Calculated properties

otherwise H-covered Si(001)-2×1, reaction SiCl4(g) → SiCl3* + Cl* (dissociative adsorption) at neighbouring atoms of two dimers in one row (bare Si and bare Si), 2.36 nm² cell / RPBE//r²SCAN+rVV10 (remark: r2SCAN+rVV10 missed its lab check on barriers) / surface reaction barrier from the adsorbed reactant, E_act 0.54 eV / energy of the transition state above the separated reactants 0.81 eV / reverse reaction barrier, largest minimum-to-saddle-point rise 2.61 eV / overall kinetic barrier (largest cumulative energy climb between any state and a later one) 0.81 eV
NF3 adsorbed on hydroxylated bixbyite In2O3(111), with 3.4 bridging OH per nm², coverage 0.56 per nm², intact / r²SCAN+rVV10 (remark: at best metastable, as a reacted form is lower in r2SCAN+rVV10) / shortest N(adsorbate)-In(surface) bond length 2.77 Å / largest change in F–N bond distance upon adsorption -0.015 Å
α-aluminium oxide in R-3c, #167, Zn_Al–Vac_O complex, charge 0, spin 1/2, about C1 symmetry, nucleus: Zn with 4 O at 1.96 to 2.17 Å, part of the defect and with the most spin / DD-PBE0 on HSE06 geometries / ⁶⁷Zn electric quadrupole coupling e²qQ/h 25.0 MHz / Voronoi spin population of the atom 0.274 electrons
the second transition state in the aqueous cleavage of the Si-O bond of Si(OSiH3)2(OH)-OH (a cluster model of SiO2) by HF with H3PO4, 3 further explicit waters, etchant at 1 mol/L, its parts already together, associative path; at this point: H transfer / ωB97M-V/SMD//B3LYP-D4 / Si–O(leaving group) Wiberg bond index 0.60 / IAO partial charge of the central Si 1.91 e / q_IAO(leaving O) -0.79 e